We ran r²SCAN on hydrogen-doped Zn₂SnO₄ (P₄₁₂₂) (H on 1.56% of O sites, 7.7 × 10²⁰ H atoms per cm³) (supercell with periodic neutral dopants, first shell 3 Zn and 1 Sn, lattice vectors of the undoped host (r2SCAN), local symmetry 1, scalar-relativistic (no SOC)) (remark: not checked against measurements) and found that its electron–dopant coupling strength (RMS matrix element × cell volume, Δk = 0.63 Å⁻¹, 1.11 eV from the CB edge) is 140 eV Å³.
We ran HSE06 on r2SCAN geometries on As-substituted GaN (P63mc, N-site dopant fraction 6.25%, dopant concentration 2.7×10²¹ cm⁻³) (periodic neutral impurities, r2SCAN lattice of the undoped host, spin-orbit coupling neglected) (remark: not checked against measurements) and found that its electron–dopant coupling strength (RMS matrix element × cell volume, Δk = 0.61 Å⁻¹, 1.21 eV from the CB edge) is 61 eV Å³.
When 2H-MoS2 (P63/mmc) with Cl on 1% of the S sites (3.7×10²⁰ cm⁻³) (bulk layered crystal, periodic array of neutral dopants, at the undoped r2SCAN+rVV10 lattice, site symmetry m, no spin-orbit coupling) is calculated with r2SCAN on r2SCAN+rVV10 geometries (remark: not checked against measurements; another form is close in energy, and other methods may prefer it), the electron–dopant coupling strength (RMS matrix element × cell volume, Δk = 0.79 Å⁻¹, 0.01 eV from the CB edge) is 47 eV Å³.
We ran LAK on r2SCAN geometries on I-substituted CdTe (F-43m, 6.25% I occupancy on the Te site, 9.0×10²⁰ cm⁻³) (ordered doping with neutral centers, lattice parameters constrained to undoped r2SCAN+rVV10 values, excluding spin-orbit coupling) (remark: not checked against measurements) and found that its electron–dopant coupling strength (RMS matrix element × cell volume, Δk = 0.96 Å⁻¹, 1.06 eV from the CB edge) is 22 eV Å³.
We ran r²SCAN on α-Ga2O3 (R-3c) with Sn on 1.56% of the Ga sites (6.5×10²⁰ cm⁻³) (periodic array of neutral dopants, at the undoped r2SCAN lattice, no spin-orbit coupling) (remark: not checked against measurements) and found that its electron–dopant coupling strength (RMS matrix element × cell volume, Δk = 0.59 Å⁻¹, 1.04 eV from the CB edge) is 100 eV Å³.
When InP (F-43m) with Al on 3.12% of the In sites (6.1×10²⁰ cm⁻³) (periodic array of neutral dopants, at the undoped r2SCAN+rVV10 lattice, no spin-orbit coupling) is calculated with TASK on r2SCAN geometries (remark: not checked against measurements), the electron–dopant coupling strength (RMS matrix element × cell volume, Δk = 0.93 Å⁻¹, 0.90 eV from the CB edge) is 31 eV Å³.
When Si3Ge (P-4m2) with Pb on 12.5% of the Ge sites (1.5×10²¹ cm⁻³) (ordered alloy, periodic array of neutral dopants, at the undoped r2SCAN lattice, no spin-orbit coupling) is calculated with r²SCAN (remark: not checked against measurements), the electron–dopant coupling strength (RMS matrix element × cell volume, Δk = 1.14 Å⁻¹, 0.20 eV from the CB edge) is 48 eV Å³.
We ran LAK on r2SCAN geometries on Ga-substituted InAs (F-43m, 3.12% Ga occupancy on the In site, 5.6×10²⁰ cm⁻³) (ordered doping with neutral centers, lattice parameters constrained to undoped r2SCAN+rVV10 values, excluding spin-orbit coupling) (remark: not checked against measurements) and found that its electron–dopant coupling strength (RMS matrix element × cell volume, Δk = 0.90 Å⁻¹, 1.27 eV from the CB edge) is 73 eV Å³.
We ran TASK on r2SCAN geometries on α-Ga2O3 (R-3c) with Al on 3.12% of the Ga sites (1.3×10²¹ cm⁻³) (periodic array of neutral dopants, at the undoped r2SCAN lattice, no spin-orbit coupling) (remark: not checked against measurements) and found that its electron–dopant coupling strength (RMS matrix element × cell volume, Δk = 0.70 Å⁻¹, 1.31 eV from the CB edge) is 31 eV Å³.
When In_Mg-doped MgZnO₂ (Pmc2_1, 3.12% of Mg sites, 6.6×10^20 cm^-3) (atomically ordered alloy, neutral dopants on a regular lattice, r2SCAN cell of the dopant-free crystal, SOC off) is calculated with LAK on r2SCAN geometries (remark: not checked against measurements), the electron–dopant coupling strength (RMS matrix element × cell volume, Δk = 0.56 Å⁻¹, 0.78 eV from the CB edge) is 260 eV Å³.
When MgZnO2 (Pmc21) with Si on 6.25% of the Mg sites (1.3×10²¹ cm⁻³) (ordered alloy, periodic array of neutral dopants, at the undoped r2SCAN lattice, no spin-orbit coupling) is calculated with HSE06 on r2SCAN geometries (remark: not checked against measurements), the electron–dopant coupling strength (RMS matrix element × cell volume, Δk = 0.74 Å⁻¹, 1.26 eV from the CB edge) is 68 eV Å³.
We ran TASK on r2SCAN geometries on SiGe (F-43m) with O on 1.56% of the Ge sites (3.7×10²⁰ cm⁻³) (ordered alloy, periodic array of neutral dopants, at the undoped r2SCAN lattice, site symmetry mm2, no spin-orbit coupling) (remark: not checked against measurements) and found that its electron–dopant coupling strength (RMS matrix element × cell volume, Δk = 0.57 Å⁻¹, 0.04 eV from the CB edge) is 15 eV Å³.
We ran HSE06 on r2SCAN geometries on crystalline InGaZnO₄ (R3m) at a substitutional Mn doping level of 1.4×10²¹/cm³ (Zn-site fraction 11.1%) (crystalline, Ga and Zn in distinct layers, ordered neutral dopants, lattice constants fixed at pristine r2SCAN values, SOC neglected) (remark: not checked against measurements) and found that its electron–dopant coupling strength (RMS matrix element × cell volume, Δk = 0.73 Å⁻¹, 1.51 eV from the CB edge) is 13 eV Å³.
We ran HSE06 on r2SCAN geometries on AlN (P63mc) with P on 2.78% of the N sites (1.3×10²¹ cm⁻³) (periodic array of neutral dopants, at the undoped r2SCAN lattice, no spin-orbit coupling) (remark: not checked against measurements) and found that its electron–dopant coupling strength (RMS matrix element × cell volume, Δk = 0.63 Å⁻¹, 0.80 eV from the CB edge) is 60 eV Å³.
When AlP (space group F-43m) doped with Te to 1.5×10²¹ cm⁻³ (6.25% substitution of P) (periodic neutral impurities, r2SCAN lattice of the undoped host, spin-orbit coupling neglected) is calculated with TASK on r2SCAN geometries (remark: not checked against measurements), the electron–dopant coupling strength (RMS matrix element × cell volume, Δk = 1.15 Å⁻¹, 0.00 eV from the CB edge) is 110 eV Å³.
We ran LAK on r2SCAN geometries on Sn-substituted BP (F-43m, 1.56% Sn occupancy on the B site, 6.7×10²⁰ cm⁻³) (periodic neutral impurities, r2SCAN lattice of the undoped host, spin-orbit coupling neglected) (remark: not checked against measurements) and found that its electron–dopant coupling strength (RMS matrix element × cell volume, Δk = 0.69 Å⁻¹, 0.04 eV from the CB edge) is 3 eV Å³.
We ran TASK on r2SCAN geometries on 4H-SiC (space group P6₃mc) with 1.56% of the Si atoms replaced by Se (7.6×10²⁰ cm⁻³) (periodic supercell, dopant charge state q = 0, k site next to 4 C, undoped r2SCAN cell parameters, site point group 3m, SOC not included) (remark: not checked against measurements; another form is close in energy, and other methods may prefer it) and found that its electron–dopant coupling strength (RMS matrix element × cell volume, Δk = 1.18 Å⁻¹, 0.00 eV from the CB edge) is 15 eV Å³.
When InP (F-43m) with Sb on 3.12% of the P sites (6.1×10²⁰ cm⁻³) (periodic array of neutral dopants, at the undoped r2SCAN+rVV10 lattice, no spin-orbit coupling) is calculated with TASK on r2SCAN geometries (remark: not checked against measurements), the electron–dopant coupling strength (RMS matrix element × cell volume, Δk = 0.93 Å⁻¹, 0.90 eV from the CB edge) is 65 eV Å³.
We ran TASK on r2SCAN geometries on rutile GeO2 (P42/mnm) with Hf on 6.25% of the Ge sites (2.2×10²¹ cm⁻³) (periodic array of neutral dopants, at the undoped r2SCAN lattice, no spin-orbit coupling) (remark: not checked against measurements) and found that its electron–dopant coupling strength (RMS matrix element × cell volume, Δk = 0.90 Å⁻¹, 1.89 eV from the CB edge) is 19 eV Å³.
We ran TASK on r2SCAN geometries on crystalline InGaZnO₄ (R3m) at a substitutional Sc doping level of 1.4×10²¹/cm³ (In-site fraction 11.1%) (crystalline, Ga and Zn in distinct layers, ordered neutral dopants, lattice constants fixed at pristine r2SCAN values, SOC neglected) (remark: not checked against measurements) and found that its electron–dopant coupling strength (RMS matrix element × cell volume, Δk = 0.73 Å⁻¹, 1.51 eV from the CB edge) is 50 eV Å³.
When GaAs (space group F-43m) doped with Sc to 1.4×10²¹ cm⁻³ (6.25% substitution of Ga) (periodic neutral impurities, r2SCAN lattice of the undoped host, spin-orbit coupling neglected) is calculated with LAK on r2SCAN geometries (remark: not checked against measurements), the electron–dopant coupling strength (RMS matrix element × cell volume, Δk = 1.11 Å⁻¹, 0.41 eV from the CB edge) is 70 eV Å³.
When Y-substituted InSb (F-43m, 3.12% Y occupancy on the In site, 4.5×10²⁰ cm⁻³) (ordered doping with neutral centers, lattice parameters constrained to undoped r2SCAN+rVV10 values, excluding spin-orbit coupling) is calculated with r²SCAN (remark: not checked against measurements), the electron–dopant coupling strength (RMS matrix element × cell volume, Δk = 0.83 Å⁻¹, 0.74 eV from the CB edge) is 120 eV Å³.
We ran HSE06 on r2SCAN geometries on Sn-substituted α-Ga₂O₃ (R-3c) ([Sn] = 2.6×10²¹ cm⁻³, 6.25% of Ga sites) (periodic neutral impurities, r2SCAN lattice of the undoped host, spin-orbit coupling neglected) (remark: not checked against measurements) and found that its electron–dopant coupling strength (RMS matrix element × cell volume, Δk = 0.86 Å⁻¹, 1.91 eV from the CB edge) is 110 eV Å³.
We ran HSE06 on r2SCAN+rVV10 geometries on 2H-WSe₂ (space group P63/mmc) doped with 2.0×10²¹ cm⁻³ tellurium occupying 6.25% of the selenium sites (layered bulk, neutral dopants in a periodic supercell, undoped r2SCAN+rVV10 lattice parameters, without SOC) (remark: not checked against measurements) and found that its electron–dopant coupling strength (RMS matrix element × cell volume, Δk = 1.10 Å⁻¹, 0.03 eV from the CB edge) is 13 eV Å³.